Calculated properties

| compound | space group | system | theory | remark | result |
|---|---|---|---|---|---|
| Ca2IrRh3 | R-3m | neutral rhodium antisite on the iridium site (RhIr), 24-atom supercell | HSE06 | - | electronic DOS in a window of about ±0.4 eV centered on the Fermi energy 0.503 states/eV per atom |
| WAl4 | Cm | molybdenum incorporated on the tungsten sublattice (MoW) (10-fold site), sublattice concentration 1/6 | r²SCAN+SOC | - | electronic DOS in a window of about ±0.4 eV centered on the Fermi energy 0.302 states/eV per atom |
| LaPd4Se2 | P4_2/mnm | chlorine incorporated on the selenium sublattice (ClSe), sublattice concentration 1/8 | GGA-PBEsol | - | electronic DOS in a window of about ±0.4 eV centered on the Fermi energy 0.436 states/eV per atom |
| SrAg9Zn3 | C2/m | - | HSE06 | - | electronic DOS in a window of about ±0.4 eV centered on the Fermi energy 0.295 states/eV per atom |
| ordered Hf0.5Zr1.5C | P-3m1 | silicon incorporated on the carbon sublattice (SiC) (next to 6 Zr), sublattice concentration 1/12 | GGA-PBEsol | doubtful: the average over energy may be far from the value at the Fermi level itself, and can even change the other way | electronic DOS in a window of about ±0.4 eV centered on the Fermi energy 0.812 states/eV per atom |
| NbNi2Si2 | I4/mmm | neutral niobium antisite on the nickel site (NbNi), 25-atom supercell | r²SCAN+rVV10 | - | electronic DOS in a window of about ±0.4 eV centered on the Fermi energy 0.461 states/eV per atom |
| K4PtP2 | R-3m | neutral platinum antisite on the phosphorus site (PtP), 28-atom supercell | vdW-DF-cx | - | electronic DOS in a window of about ±0.4 eV centered on the Fermi energy 0.709 states/eV per atom |
| Fe2Ir9Rh | P4/mmm | neutral rhodium monovacancy (VRh), 48-atom supercell | r²SCAN+rVV10 | - | electronic DOS in a window of about ±0.4 eV centered on the Fermi energy 0.943 states/eV per atom; DOS spin polarization near EF 13.13 %; highest spin magnetic moment among all atomic sites 3.225 Bohr magnetons |